Computed values

| compound | symmetry | theory | remark | energy of mixing from ThAu2 and ThCo2 in the P6/mmm structure [meV/atom] |
|---|---|---|---|---|
| ThCoAu | P6_3/mmc, hexagonal | r²SCAN | doubtful: the cell and its end members may not have kept one structure | 111.2 |